Simulation summary

1. Hg4S2SeTe (space group P3m1, #156), P3m1 ordering, 10% unlike pairs: DFT (PBE) (remark: doubtful: it includes the strain energy of another functional's geometry) energy relative to the P3m1 order with 40% unlike pairs -0.663 meV/atom
2. Cd4S2SeTe (space group P3m1, #156), P3m1 ordering, 10% unlike pairs: DFT (PBE) (remark: doubtful: it includes the strain energy of another functional's geometry) energy relative to the P3m1 order with 40% unlike pairs -2.532 meV/atom